{"compound": "N2* dissociation to 2 N* on Ir(211)", "method": "r2SCAN+rVV10//rev-vdW-DF2", "remark": "the same calculation in rev-vdW-DF2 missed its lab check; a much lower path may exist", "activation energy (Ea) relative to the adsorbed reactant state [eV]": 1.50, "ETS relative to the gas-phase reactant [eV]": 0.36}
{"compound": "CH* → C* + H* on Pt(111)", "method": "r2SCAN+rVV10//rev-vdW-DF2", "remark": "not checked against measurements", "reaction energy E_rxn, non-interacting separate adsorbates [eV]": 0.29}
{"compound": "clean β-Ga2O3(010) surface", "system": "ligand transfer O* + SOCl2 → O-SOCl* + Cl*, which hands Cl to a top Ga atom (originally bonded to 3 O), 1.37 nm² cell", "method": "rev-vdW-DF2//r2SCAN+rVV10", "remark": "not checked against measurements; the surface is metastable, as it has a lower form", "reactant adsorption energy before reaction (negative means binding) [eV]": -1.09, "ΔE from the separated reactants to the product [eV]": -2.61, "energy change of reaction from isolated reactants to product, best site found [eV]": -3.06}
{"compound": "SiMe2(NMe2)2 adsorbed on amorphous Al2O3 with 7.2 OH per nm²", "system": "coverage 0.90 per nm², intact", "method": "rev-vdW-DF2//r2SCAN+rVV10", "remark": "not checked against measurements; one small patch, and a learned potential made the glass; the surface is metastable, as it has a lower form", "Ead (negative values indicate attraction to the surface) [eV]": -1.26}
{"compound": "Ti(C2H4)Cl3* → TiCl3* + C2H4* on the Al-terminated γ-TiAl (110) surface", "method": "harmonic transition-state theory on RPBE//rev-vdW-DF2", "remark": "may include the slab's own magnetism", "log10 of the reverse rate constant in s⁻¹ at 300 °C, per site at unit coverages": 12.9}
{"compound": "IGZO", "space_group": "P2/m, #10", "system": "N_O-Al_Ga pair, Ga and Zn ordered in rows, charge +2, spin 1/2, on the O site with 2 Ga and 2 Zn at a mean 1.99 Å, about Cs symmetry, nucleus: Ga with 5 O at 1.87 to 2.17 Å, 4.23 Å from the atom with the most spin, mean of 2 alike", "method": "HSE06", "remark": "the isotropic part lacks core polarization", "gallium-69 hyperfine parameter along the principal axis of weakest coupling [MHz]": -1.91, "⁶⁹Ga principal hyperfine coupling constant (second largest in magnitude) [MHz]": -2.46, "largest-magnitude principal value of the ⁶⁹Ga hyperfine tensor [MHz]": -2.56}
{"compound": "amorphous Si2N2O", "system": "reaction Si-N + HF → Si-F + H-N of one molecule with one Si-N bond, at one 1.75 Å bond picked as typical, with the attacked Si bonded to 2 O and 2 N, and the leaving N to 3 Si at angles of 131° and 132° to the bond", "method": "r2SCAN+rVV10", "remark": "a learned potential made the glass", "calculated band gap at Γ of the host cell before the molecule is added [eV]": 4.11, "calculated supercell band gap at Γ with the unreacted molecule nearby [eV]": 4.06, "calculated zone-center band gap of the transition-state supercell [eV]": 4.05, "calculated supercell band gap at Γ in the product state [eV]": 4.17}
{"compound": "amorphous indium gallium zinc oxide with an atomic ratio of In:Ga:Zn = 1:1:4", "system": "O atom (bonded to 1 In and 3 Zn; 4.00 Å from the defect) at interstitial H (charge +1; as a hydroxyl; nearest metals Zn at 2.5 Å, Zn at 2.5 Å, Zn at 2.6 Å, Zn at 2.7 Å and Ga at 3.2 Å)", "method": "r2SCAN", "remark": "not checked against measurements; a learned potential made the glass; without the cell's charged background, about 0.2 eV higher per unit of positive charge; with the core hole its sign may differ", "initial-state O 1s core-level binding energy shift relative to the O average in the defect-free film [eV]": 0.52, "O 1s binding energy shift without final-state effects, relative to the same atom in the absence of the defect [eV]": 0.47}
{"compound": "bixbyite indium oxide", "space_group": "Ia-3, #206", "system": "Co_In, charge +1, spin 1/2, on the In site with 6 O at a mean 2.18 Å, about S6 symmetry, nucleus: Co with 6 O at 1.94 Å, part of the defect and with the most spin", "method": "PBEsol on HSE06 geometries", "local spin population from Voronoi analysis [electrons]": 0.822}
{"compound": "amorphous In-Ga oxide (In:Ga = 2:1)", "system": "metal with a share of the trapped electrons at an O vacancy (charge 0)", "method": "HSE06 on r2SCAN geometries", "remark": "such values missed their lab check, which had only other elements; a learned potential made the glass; some sites may ionize in a larger cell; some sites include a lasting rearrangement of the glass", "¹¹⁵In NMR quadrupolar coupling magnitude abs(C_Q), averaged over 10 In sites [MHz]": 240, "unsigned quadrupolar coupling C_Q of the ¹¹⁵In nucleus, lowest value among 10 sites where the species is In [MHz]": 70, "¹¹⁵In quadrupole coupling e²qQ/h (C_Q), largest magnitude among 10 sites occupied by In [MHz]": 424, "SD (1σ) of abs(C_Q) for ¹¹⁵In over 10 In sites [MHz]": 102, "unsigned ¹¹⁵In QCC (C_Q), avg. of the 5 sites with In–O CN of 4 [MHz]": 263, "unsigned ¹¹⁵In QCC (C_Q), avg. of the 4 sites with In–O CN of 5 [MHz]": 194}
{"compound": "In-doped stepped Rh(211) (one dopant atom on the Rh site 2.2 Å below the surface)", "method": "RPBE on rescaled rev-vdW-DF2 geometries", "remark": "the same calculation in rev-vdW-DF2 missed its lab check on pure metals", "E_subst for In replacing Rh, with μ(In) = E(InH3, gas) − (3/2)E(H2, gas) and μ(Rh) = E(solid Rh) per atom [eV]": -2.11, "seg. energy (ref. like site at depth 4.5 Å, negative favors this site) [eV]": -0.36}
{"compound": "bare m-HfO2(001) in a rearranged geometry after 1:2 exchange of oxygen for bromine at 5.7 O sites/nm²", "system": "removal of one surface atom as HfBr4(g), 1.05 nm² cell", "method": "r2SCAN+rVV10", "remark": "not checked against measurements; a rebuilt layer, which a real surface needn't reach; an upper bound", "removal energy at the easiest site found, with any ligands taken from the surface [eV]": 2.65}
{"compound": "an isolated pair of neutral F and La atoms", "system": "lowest electronic state found, head-on collision, by centre-of-mass energy", "method": "scalar-relativistic LDA", "remark": "not checked against measurements; the basis may hold a barely bound electron too tightly", "internuclear separation at closest approach for E = 3000 eV [Å]": 0.3262}
{"compound": "polar orthorhombic (space group No. 29) HfO2 co-substituted with Gd (6.25% of cation sites) and Ti (3.12% of cation sites) plus compensating O-site vacancies (1.56% of O sites)", "system": "stress-free, one quasi-random Hf29Gd2TiO63 cell, lowest unconstrained path found for polarization reversal in 32 formula units", "method": "PBEsol", "remark": "not checked against measurements", "ferroelectric switching barrier [meV per formula unit]": 30.6}
{"compound": "hydrogen interstitial (H_i) in a-In-Ga-Zn-O with In:Ga:Zn = 5:1:6", "system": "charge 0, with H bonded to Zn at 1.77 Å, Zn at 1.78 Å, Zn at 1.80 Å, and 2.40 Å from the nearest O", "method": "r2SCAN", "remark": "a learned potential made the glass", "Bader charge on H [e]": -0.30}
{"compound": "TiN (100), bare", "system": "reaction Ru(C6H6)(chd) → Ru(chd)* + C6H6* (Ru(C6H6)(chd) = (benzene)(1,3-cyclohexadiene)ruthenium) at a full inhibitor layer of bis(dimethylamino)dimethylsilane (bound by SiMe2(NMe2)2 → SiC4H12N* + C2H6N*; 1.1 per nm²), 1.78 nm² cell", "method": "rev-vdW-DF2//r2SCAN+rVV10", "remark": "not checked against measurements; an unconfirmed saddle; its electronic state is in doubt", "Ea from the adsorbed state [eV]": 1.85}
{"compound": "vapor-phase ligand metathesis of Co(CH2CHCH2)(CO)3 with SiH2Cl2 giving CoH(CO)3 and SiHCl2CH2CHCH2", "method": "ωB97X-D3(BJ)", "entropy change from separated reactants to the transition state on the singlet potential energy surface at 298 K and 1 bar [J/(mol K)]": -176.1, "ΔZPVE from the separated reactants to the singlet TS [kJ mol⁻¹]": 1.2}
{"compound": "coincidence interface of Ir(111) with Ti(0001)", "system": "matched at 16:13 surface cells, rotated by 13.9°, Ti strained by 2.7% and 2.7%", "method": "r2SCAN+rVV10", "remark": "not checked against measurements; an idealized interface; the interface's composition is only metastable", "work of cleavage in Ir, interfacial layer retained at the interface [J/m²]": 4.31}
{"compound": "one Al atom on free-standing monolayer 1T-PtSe2 with one Se vacancy in the upper face", "system": "where it lands from below", "method": "r2SCAN+rVV10", "remark": "this method missed its lab check", "height relative to the layer mid-plane (negative below) [Å]": -2.17}
{"compound": "bare Cu(100) substrate", "system": "ordered monolayer of the thiol C8H18S (R-SH → RS* + ½ H2, R = octyl), 3.94 molecules per nm², 1 per cell", "method": "rev-vdW-DF2", "remark": "not checked against measurements; without the metal adatoms that real thiolates bind", "energy change per molecule on reaction of the gas with the uncoated surface (negative if energy is released) [eV]": -2.06, "area-normalized reaction energy with respect to the uncoated substrate and the vapor (negative values favorable) [eV/nm²]": -8.1}
{"compound": "a-HfO2 between two TiN(001) contacts (5.2 extra O/nm²)", "system": "added Si atom (bonded to 2 O at 1.66 to 1.68 Å and 2 N at 1.74 to 1.77 Å; 0.9 Å outside the electrode's outer plane) at Si on Ti's site (0.9 Å outside the electrode's outer plane) in a stack", "method": "LAK ΔSCF on r2SCAN geometries", "remark": "atoms' shifts narrowly missed their lab check; one small model of the interface; the stack has a lower, rebuilt form; includes a wider rearrangement of the stack; atoms move off their sites; the oxide's binding energies are probably too high", "Si 2p CEBE (zero at EF, scale calibrated to one measured line) [eV]": 101.64}
{"compound": "RuO4 adsorbed on O-precovered Ru(0001) with 5.9 O atoms per nm²", "system": "1.02 nm² cell", "method": "rev-vdW-DF2", "remark": "a bond is so stretched that an adsorbate may be little more than its pieces; an adsorbed state may be short-lived; a ligand has nearly left the adsorbed molecule", "shortest adsorbate-surface Ru-Ru bond length [Å]": 2.49, "minimum adsorbate–surface O–Ru distance [Å]": 1.96, "d_max(Ru-O) within the adsorbate [Å]": 2.37}
{"compound": "amorphous MgSiO3", "system": "reaction Si-O + NH3 → Si-NH2 + H-O of one molecule with one Si-O bond, at one 1.56 Å bond picked for a low transition state and for a low product, with the attacked Si bonded to 4 O, and the leaving O to 1 Si and 1 Mg at an angle of 135° to the bond, with the molecule beside it, before it reacts", "method": "r2SCAN+rVV10", "remark": "a learned potential made the glass; other bonds change too", "atoms-in-molecules (AIM) charge on the Si undergoing attack [e]": 3.21, "leaving O Bader charge [e]": -1.60, "AIM charge on the nitrogen atom from the reactant molecule [e]": -1.32, "Bader effective charge of the H atom that undergoes transfer [e]": 0.47}
{"compound": "antipolar orthorhombic (Pbca) Hf0.5Zr0.5O2 doped with 6.25 cat.% Ce", "system": "clamped to the polar phase's (001) plane at 0% biaxial strain, in its own lowest orientation, one quasi-random Hf15Zr15Ce2O64 cell", "method": "HSE06 on r2SCAN+rVV10 geometries", "remark": "not checked against measurements", "calculated energy band gap (counting any defect levels) [eV]": 4.2}